With PBEsol, we obtain for the (001) surface plane of ScW [P4/nmm] (film 7.5 angstroms in thickness) a surface energy of 0.84 J/m².

With HISS, we obtain for the (010) surface plane of NbMo4 [Fmmm] (film 6.7 angstroms in thickness) (remark: doubtful: it includes the strain energy of another functional's geometry) a surface energy of 3.42 J/m².

With LDA, we obtain for the (11-20) surface plane of ordered In0.2Ga0.8As0.4Sb0.6 [R3m] (film 4.3 angstroms in thickness) (remark: doubtful: it includes the strain energy of another functional's geometry) a surface energy of 0.53 J/m².

Calculations on the (100) surface plane of LaIrPdGa2 [P4/nmm] (film 4.3 angstroms in thickness) with r2SCAN+SOC yield a surface energy of 1.11 J/m².

With HSE12s, we obtain for the (100) surface plane of Mo6Ag [Fmmm] (film 7.8 angstroms in thickness) (remark: doubtful: it includes the strain energy of another functional's geometry) a surface energy of 2.92 J/m².

Calculations on the (100) surface plane of VCr8 [I4/mmm] (film 4.2 angstroms in thickness) with r2SCAN (remark: doubtful: the cells may be in different spin or electronic states, so their differences needn't come from the stated change) yield a surface energy of 2.15 J/m².

Calculations on the (10-10) surface of Sc4Au3Sn [R-3m] (4.2 Å film) with PBEsol yield a surface energy of 1.34 J/m².

With MACE-MPA-0 (machine-learned potential), we obtain for the (100) surface plane of Ag2GeO3 [Cmc2_1] (film 4.8 angstroms in thickness) a surface energy of 0.20 J/m².